Computed values

- Hg2SnGeAs4 in I-4, #82: r2SCAN+rVV10 ΔH_f -0.01 eV/atom